First-principles data

At the HSE06 level, a nearest-neighbor Ta(Hf)–Y(Zr) pair in ordered Hf0.5Zr0.5O2 (Pc, #7) (polar orthorhombic phase, Hf and Zr in alternate (001) planes, charge -1, spin 1/2, about C1 symmetry, nucleus: O with 1 Ta at 2.04 Å, 1 Zr at 2.14 Å and 1 Hf at 2.16 Å, 2.04 Å from the atom with the most spin) shows an isotropic ¹⁷O HFCC of 4.08 MHz, an axial component of the ¹⁷O hyperfine tensor, (A∥ − A_iso)/2 of -3.75 MHz, an electric quadrupole interaction constant eQV_zz/h of O-17 of 2.58 MHz, a η of 0.22, a spin density integrated over the atom's Voronoi cell of 0.040 electrons and a spin-up minus spin-down s occupation in the atom's PAW sphere of -0.001 electrons.
According to r2SCAN on HSE06 geometries, an Y(Zr) center in monoclinic ZrO2 (charge +1, spin 1, about C1 symmetry, nucleus: O with 2 Zr at 2.01 to 2.14 Å and 1 Y at 2.17 Å, 2.83 Å from the atom with the most spin) (remark: a lower, rearranged state exists; in a test radical the isotropic part was over 25% off the all-electron value) has an isotropic ¹⁷O HFCC of -5.14 MHz and an axial component of the ¹⁷O hyperfine tensor, (A∥ − A_iso)/2 of -4.10 MHz.
At the PBEsol on HSE06 geometries level, a nearest-neighbor Li(Ga)–N(O) pair in β-Ga2O3 (C2/m, #12) (charge +2, spin 1/2, on the Ga site with 4 O at a mean 1.84 Å and the O site with 3 Ga at a mean 1.87 Å, about C1 symmetry, nucleus: O with 1 N at 1.33 Å and 2 Ga at 2.17 to 2.22 Å, 1.33 Å from the atom with the most spin) shows an isotropic ¹⁷O HFCC of -19.1 MHz, an axial component of the ¹⁷O hyperfine tensor, (A∥ − A_iso)/2 of -31.3 MHz, an electric quadrupole interaction constant eQV_zz/h of O-17 of -12.0 MHz and a spin density integrated over the atom's Voronoi cell of 0.184 electrons.
At the PBEsol on HSE06 geometries level, a nearest-neighbor Mg(Ti)–V(O) pair in rutile TiO2 (charge +1, spin 1/2, about C1 symmetry, nucleus: O with 3 Ti at 1.93 to 2.14 Å, 2.58 Å from the atom with the most spin) (remark: this charge is never the stable one) shows an isotropic ¹⁷O HFCC of -6.98 MHz, an axial component of the ¹⁷O hyperfine tensor, (A∥ − A_iso)/2 of -11.5 MHz, an electric quadrupole interaction constant eQV_zz/h of O-17 of -1.38 MHz and a spin density integrated over the atom's Voronoi cell of 0.073 electrons.
According to DD-PBE0 on HSE06 geometries, a nearest-neighbor F(O)–V(Hf) pair in hafnon (HfSiO4) (charge 0, spin 1/2, about C1 symmetry, nucleus: O with 1 Si at 1.69 Å and 1 Hf at 2.39 Å, with the most spin) (remark: this charge is never the stable one) has an isotropic ¹⁷O HFCC of -41.3 MHz, an axial component of the ¹⁷O hyperfine tensor, (A∥ − A_iso)/2 of -133 MHz, an electric quadrupole interaction constant eQV_zz/h of O-17 of -15.0 MHz and a spin density integrated over the atom's Voronoi cell of 0.902 electrons.
According to DD-PBE0 on HSE06 geometries, a nearest-neighbor Ge(Y)–N(O) pair in C-type Y2O3 (charge +3, spin 1/2, on the Y site with 6 O at a mean 2.28 Å, about C1 symmetry, nucleus: O with 1 Ge at 1.93 Å and 3 Y at 2.35 to 2.40 Å, 2.93 Å from the atom with the most spin) has an isotropic ¹⁷O HFCC of -3.91 MHz, an axial component of the ¹⁷O hyperfine tensor, (A∥ − A_iso)/2 of -2.24 MHz, an electric quadrupole interaction constant eQV_zz/h of O-17 of -4.77 MHz and a spin density integrated over the atom's Voronoi cell of 0.012 electrons.
At the DD-PBE0 on HSE06 geometries level, C on O's site next to F on O's site in α-Al2O3 (R-3c) (charge 0, spin 1/2, about C1 symmetry, nucleus: O with 4 Al at 1.84 to 1.97 Å, 2.86 Å from the atom with the most spin) shows an isotropic ¹⁷O HFCC of -13.4 MHz, an axial component of the ¹⁷O hyperfine tensor, (A∥ − A_iso)/2 of -3.25 MHz, an electric quadrupole interaction constant eQV_zz/h of O-17 of 2.41 MHz and a spin density integrated over the atom's Voronoi cell of 0.020 electrons.
At the PBEsol on HSE06 geometries level, a nearest-neighbor La(Zr)–La(Zr) pair in zircon (ZrSiO4) (charge +2, spin 2, about C2 symmetry, nucleus: O with 1 Si at 1.65 Å and 1 Zr at 2.12 Å, with the most spin, mean of 2 alike) (remark: the defect's images may have set the spin's place) shows an isotropic ¹⁷O HFCC of -6.74 MHz, an axial component of the ¹⁷O hyperfine tensor, (A∥ − A_iso)/2 of -17.5 MHz, an electric quadrupole interaction constant eQV_zz/h of O-17 of -6.50 MHz and a spin density integrated over the atom's Voronoi cell of 0.446 electrons.
According to DD-PBE0 on HSE06 geometries, a nearest-neighbor Nb(Hf)–H(i) pair in monoclinic HfO2 (charge -1, spin 1/2, about C1 symmetry, nucleus: O with 2 Hf at 2.01 to 2.09 Å, 1 Nb at 2.10 Å and 1 H at 2.13 Å, 2.1 Å from the atom with the most spin) has an isotropic ¹⁷O HFCC of 2.59 MHz, an axial component of the ¹⁷O hyperfine tensor, (A∥ − A_iso)/2 of -4.14 MHz, an electric quadrupole interaction constant eQV_zz/h of O-17 of -1.97 MHz and a spin density integrated over the atom's Voronoi cell of 0.035 electrons.
At the DD-PBE0 on HSE06 geometries level, a Hg(Mg) center in MgO (charge +1, spin 1/2, about D4h symmetry, nucleus: O with 5 Mg at 1.99 to 2.12 Å and 1 Hg at 2.29 Å, 2.29 Å from the atom with the most spin, mean of 2 alike) shows an isotropic ¹⁷O HFCC of 13.6 MHz, an axial component of the ¹⁷O hyperfine tensor, (A∥ − A_iso)/2 of 2.40 MHz, an electric quadrupole interaction constant eQV_zz/h of O-17 of -1.00 MHz and a spin density integrated over the atom's Voronoi cell of -0.020 electrons.
At the r2SCAN on HSE06 geometries level, Al on In's site next to Mo on In's site in bixbyite In2O3 (Ia-3) (charge +2, spin 1/2, on the In site with 6 O at a mean 2.18 Å and the In site with 6 O at a mean 2.19 Å, about C1 symmetry, nucleus: O with 1 Mo at 1.94 Å and 3 In at 2.28 to 2.38 Å, 1.94 Å from the atom with the most spin) (remark: in a test radical the isotropic part was over 25% off the all-electron value) shows an isotropic ¹⁷O HFCC of -6.58 MHz and an axial component of the ¹⁷O hyperfine tensor, (A∥ − A_iso)/2 of -7.15 MHz.
According to HSE06, Pb on Si's site in α-quartz SiO2 (P3221) (charge -1, spin 1/2, about C1 symmetry, nucleus: O with 1 Si at 1.58 Å and 1 Pb at 2.13 Å, 2.13 Å from the atom with the most spin) has an isotropic ¹⁷O HFCC of -117 MHz, an axial component of the ¹⁷O hyperfine tensor, (A∥ − A_iso)/2 of -30.6 MHz, a spin density integrated over the atom's Voronoi cell of 0.185 electrons, a spin-up minus spin-down s occupation in the atom's PAW sphere of 0.014 electrons and an atomic p spin population ρp (PAW sphere) of 0.156 electrons.